Calculated properties

HfZrSnS6 in P312 by HSE06+D3(BJ) -> formation energy from the elements -1.39 eV per atom
Nb3WCN2 in Imm2, No. 44 by DFT (PBEsol) -> frequency of the lowest Γ-point optical mode (negative values denote imaginary frequencies) 98.84 cm^-1, λep 0.743, conduction-electron mean free path at room temperature 3.672 nm
Al3B2As5 in Imm2, No. 44 by DFT (PBEsol) -> CBM effective mass 0.32 m₀
MnSnAl intermetallic in P4_2/mmc, No. 131 by PBEsol+DMFT -> maximum dynamically screened moment of a d shell in the paramagnetic state 1.453 μ_B, maximum short-time (τ = 0) d-shell moment 2.335 μ_B, QP mass enhancement 3.403
PtSi3C3Sn in Pm, No. 6 by PET-OMAD-S (machine-learned potential) -> frequency of the lowest Γ-point optical mode (negative values denote imaginary frequencies) 80.30 cm^-1
Ag2BiSbSe4 in P2/m, No. 10 by HSE06 hybrid DFT -> theoretical band-gap energy 0.37 eV
indium aluminum nitride InAl2N3 in P3m1, No. 156, +2.25% biaxial strain in the (10-10) plane by PET-OMat-S (machine-learned potential) -> volume per atom 12.7 Å³ per atom
CsRbNaIrCl6 in F-43m, No. 216 by DFT-LDA (remark: doubtful: it includes the strain energy of another functional's geometry) -> ΔH_mix relative to Rb2NaIrCl6 (Fm-3m) and Cs2NaIrCl6 (Fm-3m) 0.978 meV atom⁻¹
Nb4ZnC2P in P-6m2, No. 187 by HSE06 hybrid DFT -> volume per atom 14.0 Å³ per atom
BiSb3Ge2O10 in P1, No. 1 by r2SCAN meta-GGA -> D_calc 6.207 g/cm^3, avg. NN distance rNN 1.880 Å, lattice parameter a 5.189 Å, unit-cell edge length b 5.525 Å, unit-cell edge length c 8.620 Å, average distance between Bi and its 6 nearest neighbours 2.397 Å
SiGeN2O in P2_1, No. 4 by MS1 -> volume per atom 12.8 Å³ per atom
molybdenum gallium boride MoGaB4 in P6/mmm, No. 191 by OFR2 (remark: doubtful: it relaxed to a cell whose proportions differ from the given one's by over 8%) -> theoretical band-gap energy 0.00 eV
BaZnOS in P6_3mc, No. 186 by r2SCAN+D4 -> theoretical smallest direct gap 2.922 eV
Ir5Al4Ge in P4/mmm, -1% uniaxial strain along [110] by DFT (PBEsol) -> lattice parameter a 2.915 Å, D_calc 13.96 g/cm^3, avg. NN distance rNN 2.596 Å, shortest Al–neighbor distance in the first coordination shell 2.578 Å, longest Al–X distance (X = first-shell neighbor) 3.301 Å
CuSbN2 in I-42d, No. 122 by PET-OMAD-S (machine-learned potential) -> formation energy from the elements 0.49 eV per atom
LaAuSi in P63/mmc by MACE-MPA-0 (machine-learned potential) -> volume per atom 23.5 Å³ per atom
Ag3CuIn2 intermetallic in Pm, No. 6, +0.75% shear strain between [001] and [010] by DFT (PBEsol) -> average DOS within approximately ±0.2 eV of the Fermi level 0.265 states/eV per atom, strain energy Es 0.132 meV atom⁻¹, shear stress 0.293 GPa
indium aluminum telluride InAlTe3 in P2_1/m, No. 11 by HSE06+D3 -> frequency of the lowest Γ-point optical mode (negative values denote imaginary frequencies) 12.20 cm^-1
KRbTiF4Cl2 in Cm by r2SCAN+D3(BJ)-ATM (remark: doubtful) -> hole effective mass mh* harmonically averaged over directions 4.929 m₀
CaHOF in R3m, No. 160, +1.6% biaxial strain in the (0001) plane, other dimensions held by vdW-DF3-opt2 (remark: without LO-TO splitting) -> top zone-centre optical mode 3490 cm^-1
C2HgN2S2 in C2/m, No. 12, at 1.5 GPa by DD-RSH-CAM -> theoretical smallest direct gap 4.595 eV
hafnium gallium silicide Hf2GaSi3 in R-3m, No. 166, on the lattice of Hf2GaAl3 by HSE06 hybrid DFT -> average DOS within approximately ±0.2 eV of the Fermi level 0.511 states/eV per atom
CaSO4 in I4_1/amd, No. 141 by PET-OMAD-S (machine-learned potential) -> arithmetic mean of the Voigt and Reuss shear moduli 33.07 GPa, E_VRH 86.58 GPa, C11 135.8 GPa, C12 14.69 GPa, C13 49.57 GPa, C33 215.6 GPa; vs observed: CaSO4 (anhydrite, Cmcm): shear modulus 33.6 GPa, Young's modulus 87 GPa
Sc2SnTe in R3m by HISS -> average DOS within approximately ±0.2 eV of the Fermi level 0.119 states/eV per atom
Fe2CrCSn in P4/mmm by mBEEF -> average DOS within approximately ±0.2 eV of the Fermi level 0.668 states/eV per atom, degree of spin polarisation around EF -30.45 %, maximum site-projected spin moment 2.522 μ_B
K5PS in P4/mmm, No. 123 by SOGGA (remark: without LO-TO splitting) -> top zone-centre optical mode 182 cm^-1
VPd2 in Immm, -0.8% uniaxial strain along [001] by HSE06 hybrid DFT -> frequency of the lowest Γ-point optical mode (negative values denote imaginary frequencies) 136.5 cm^-1
ordered Zr0.5Ti0.5Si in P2_1/m, No. 11 by SevenNet-l3i5 (machine-learned potential) -> formation energy from the elements -0.83 eV per atom
SrCaRhGa in R3m by r2SCAN meta-GGA -> electrical resistivity at 300 K 25.9 uOhm cm
La2Ag3Al intermetallic in Cm, No. 8 by r2SCAN+SOC -> volume per atom 24.2 Å³ per atom
C5N4 in R3c, at 1 GPa by MACE-MPA-0+D3(BJ) (machine-learned potential) -> volume per atom 14.5 Å³ per atom
MgLu2SiO6 in R-3, No. 148 by DFT (PBEsol) (remark: doubtful: two programs disagree under PBEsol) -> static dielectric constant ε0 23.9